Ca4PCl5 (No. 12) / PBEsol (remark: doubtful) / hole mass (harmonic mean over directions) 0.776 m_e
Cd3HgS2Se2 (Pmm2) / r²SCAN / hole mass (harmonic mean over directions) 0.228 m_e
PbB2ZrO6 (No. 148) / LDA / hole mass (harmonic mean over directions) 1.590 m_e
Cs5AgI4 (I4/mmm) / r²SCAN+D4 / hole mass (harmonic mean over directions) 0.984 m_e
Mg2Cd3ZnO6 (No. 5) / r²SCAN (remark: doubtful) / hole mass (harmonic mean over directions) 1.446 m_e
KLi2VSe4 (No. 121) / WC / hole mass (harmonic mean over directions) 0.641 m_e
MgCu2SiS2Se2 (Fmm2) / optB88-vdW / hole mass (harmonic mean over directions) 0.487 m_e
Ba2MgCdZn2Se6 (No. 12) / HSE06 (remark: doubtful) / hole mass (harmonic mean over directions) 0.944 m_e
CdZn5S5Se (No. 156) / r²SCAN-L / hole mass (harmonic mean over directions) 0.478 m_e
K2TeSe3 (No. 9) / r²SCAN (remark: doubtful: it relaxed to a cell whose proportions differ from the given one's by over 8%) / hole mass (harmonic mean over directions) 5.025 m_e / shear modulus (Hill average) 7.12 GPa / Young's modulus (Hill average) 18.10 GPa / Poisson's ratio (Hill average) 0.271 / longitudinal speed of sound in a polycrystal 2.559 km/s
La2YLuO6 (No. 187) / HSE06 / hole mass (harmonic mean over directions) 1.591 m_e / energy of mixing from LaYO3 and LaLuO3 in the P-6m2 structure 0.788 meV/atom
NaAgCaPbCl6 (No. 146) / r²SCAN+rVV10 (remark: doubtful) / hole mass (harmonic mean over directions) 6.529 m_e
Na2CaHfTe4 (No. 10) / r²SCAN / hole mass (harmonic mean over directions) 0.333 m_e
CsNaPbF6 (No. 149) / r²SCAN (remark: doubtful) / hole mass (harmonic mean over directions) 4.090 m_e
Ca2OPo (No. 129) / LDA / hole mass (harmonic mean over directions) 0.530 m_e / shear modulus (Hill average) 28.17 GPa / Young's modulus (Hill average) 73.37 GPa / elastic constant C11 103.6 GPa / elastic constant C12 80.18 GPa
Hg2Zn3S4Se (R3m) / mBEEF (remark: doubtful: the gap is so narrow that the bands may be inverted) / hole mass (harmonic mean over directions) 0.259 m_e
Cu2CdSiS4 (I-42m) / PBEsol / hole mass (harmonic mean over directions) 0.497 m_e / shear modulus (Hill average) 30.78 GPa / Young's modulus (Hill average) 82.42 GPa / elastic constant C11 114.6 GPa / elastic constant C12 76.99 GPa
Sr2CaO3 (No. 164) / PBEsol / hole mass (harmonic mean over directions) 0.807 m_e / shear modulus (Hill average) 63.86 GPa / Young's modulus (Hill average) 157.8 GPa / elastic constant C11 179.8 GPa / elastic constant C12 57.58 GPa
Al4BAs3P2 (R3m) / PBEsol / hole mass (harmonic mean over directions) 0.244 m_e
ZrPbO4 (No. 88) / mBJ / hole mass (harmonic mean over directions) 2.848 m_e
La5LiS8 (No. 82) / r²SCAN (remark: doubtful) / hole mass (harmonic mean over directions) 1.006 m_e
LiCdInSe3 (No. 8) / PBEsol / hole mass (harmonic mean over directions) 0.364 m_e / shear modulus (Hill average) 13.54 GPa / Young's modulus (Hill average) 36.22 GPa / Poisson's ratio (Hill average) 0.337 / longitudinal speed of sound in a polycrystal 3.348 km/s
BeMgSnSiP4 (No. 82) / LDA / hole mass (harmonic mean over directions) 0.296 m_e
CaRuCdH6 (No. 8) / r²SCAN (remark: doubtful) / hole mass (harmonic mean over directions) 8.206 m_e